TaWCrN3 (P-6)
functional: DFT (r2SCAN)
calculated band gap: 0.00 eV

trigonal Ti₆O (P3̄1m, No. 162)
functional: DFT-LDA
remark: doubtful: it includes the strain energy of another functional's geometry
formation enthalpy: -0.94 eV/atom

trigonal HgZn₃S₄ (P3m1, No. 156)
functional: HSE06@PBE
calculated band gap: 1.92 eV

tetragonal Mn₂FeCo (P4/mmm, No. 123)
functional: MACE-MPA-0 (machine-learned potential)
V/N: 11.7 Å³ per atom

orthorhombic HfZrS₃O (Amm2, No. 38)
functional: DFT-LDA
density of electronic states g(E) within roughly 0.4 eV on either side of the Fermi level: 0.071 states/eV per atom

tetragonal Ca₂SbTaO₆ (P4/mmm, No. 123)
functional: DFT (r2SCAN)
density of electronic states g(E) within roughly 0.2 eV on either side of the Fermi level: 0.175 states/eV per atom

Al7N2P3As2 (Cm), at 6 GPa
functional: DFT (PBEsol)
V/N: 16.5 Å³ per atom

tetragonal TiRuNiGa (P4mm, No. 99)
functional: PET-OMat-S (machine-learned potential)
K0: 176 GPa

cristobalite-type boron phosphate
functional: GLLB-SC
electron effective mass: 0.61 m₀

YScB2O6 (R-3), +3% biaxial strain in the (0001) plane
functional: DFT (r2SCAN)
electron effective mass: 1.57 m₀

monoclinic SbGaSe₂Te (Pm, No. 6), +4.5% strain along [100], no Poisson relaxation
functional: DFT-LDA
remark: doubtful: the gap is so narrow that the bands may be crossed or inverted
calculated band gap: 0.05 eV

orthorhombic SiGe (Imm2, No. 44)
functional: GFN1-xTB (tight binding)
V/N: 23.1 Å³ per atom

GeSiO4 (P21), +1% biaxial strain in the (001) plane
functional: DFT-LDA
maximum distance from O to its first-shell neighbors: 1.744 angstrom
out-of-plane strain ε⊥ for the (001) orientation: -0.112 %

monoclinic GaPN₂O (Cm, No. 8), +3% (001) biaxial strain, out-of-plane dimension fixed
functional: DFT (PBEsol)
mean distance to the closest neighbouring atom: 1.667 angstrom
shortest center-to-vertex distance in the P coordination polyhedron: 1.572 angstrom
maximum distance from P to its first-shell neighbors: 1.706 angstrom

orthorhombic Zn₄S₂SeTe (Pmm2, No. 25), under biaxial strain of -1% in the (010) plane
functional: DFT (PBEsol)
lattice constant a: 3.940 angstrom
b: 4.012 angstrom
c-axis length: 11.02 angstrom
mass density: 5.074 g cm⁻³
mean distance to the closest neighbouring atom: 2.391 angstrom
shortest center-to-vertex distance in the Se coordination polyhedron: 2.426 angstrom

trigonal barium zincate (BaZnO₂) (P3₁21, No. 152), under biaxial strain of +1.5% in the (0001) plane
functional: rigid-ion Morse (force field)
strain energy per atom: 2.609 meV per atom
⟨σ∥⟩ (tension positive): 1.625 GPa